Within DFT-LDA, Pd4Se [P-421c] is found to have a volume of 15.0 Å^3/atom.
Within r2SCAN meta-GGA, HfTaNiSi3 [Amm2] is found to have a softest optical mode frequency at q = 0 (negative if unstable) of 122.6 cm⁻¹.
Au3TaSe2Te2 [Cmm2] was studied in rMS-RPBEl (remark: doubtful: it includes the strain energy of another functional's geometry), where its ΔHf equals -0.29 eV/atom.
In2Al4N3P3 [Cm] was studied in r2SCAN meta-GGA, where its electron effective mass equals 0.25 m_0.